Calculated properties

compound; space group; case; functional; remark; result
C9H6AuClN3PS3; P-1, No. 2; at 2 GPa; HSE06+D3; -; "calculated E_g^dir 3.901 eV; hole effective mass (harmonic mean over directions) 1.654 mₑ"
Mn5Co; P-62m; -; DFT (PBEsol); doubtful: two programs disagree under PBEsol; "extinction coefficient κ (λ = 589 nm) 6.056; n at 193 nm 0.906; extinction coefficient κ (λ = 193 nm) 2.056"
SrCaY4O8; F-43m; -; MS1; -; calculated VBM–CBM gap 4.51 eV
Ba3O7Ti2; Imm2, No. 44; -; HSE06 hybrid DFT; -; calculated VBM–CBM gap 3.57 eV
Hf2CoSi2; C2/m; +3% biaxial strain in the (001) plane, other dimensions held; DFT-LDA; -; calculated VBM–CBM gap 0.00 eV
HfTiVN4; Cmc21; -; r2SCAN meta-GGA; -; volume 10.0 Å^3/atom
BaN2Zr; I-42d, No. 122; -; DFT (PBEsol); -; "wavenumber of the lowest-lying optical phonon at the Brillouin zone centre (negative if imaginary) 101.6 cm^-1; orientationally averaged electronic relative permittivity ε_r,∞ 6.993; directionally averaged long-wavelength refractive index 2.644; optical birefringence (extraordinary minus ordinary) -0.152"
Pd3TaTeSe7; Pm; -; rVV10; -; DOS within ~0.4 eV of E_F 0.451 states/eV per atom
HfPdGa; P-62m; -; MACE-MPA-0 (machine-learned potential); doubtful: it relaxed to a cell whose proportions differ from the given one's by over 8%; ΔH_f -0.72 eV/atom
Sc3CoGa3Ge2; P-62m; +1.5% uniaxial strain along [1-100], other dimensions held; DFT (PBEsol); -; "DOS within ~0.2 eV of E_F 0.317 states/eV per atom; E_strained − E_unstrained 2.150 meV per atom; longitudinal stress in uniaxial tension (+) or compression (−) 2.726 GPa"
S5Se2Sn7; R-3m, No. 166; -; PET-OMat-S (machine-learned potential); without LO-TO splitting; ω_max(Γ) 216 cm^-1
Mg2LaTaO6; R-3; -; SevenNet-l3i5 (machine-learned potential); -; wavenumber of the lowest-lying optical phonon at the Brillouin zone centre (negative if imaginary) 69.72 cm^-1
BClBrI; P21/m; +1% biaxial strain in the (010) plane; rev-vdW-DF2; -; volume 32.3 Å^3/atom
In2MgSe2Te2; C2, No. 5; -2.4% biaxial strain in the (001) plane; r2SCAN meta-GGA; -; volume 31.6 Å^3/atom
CoNbO6Sr2; Fm-3m, No. 225; -; PET-OMat-S (machine-learned potential); without LO-TO splitting; ω_max(Γ) 795 cm^-1
AlSe2; P-3m1; -; RPA@r²SCAN; -; ΔH_f -0.65 eV/atom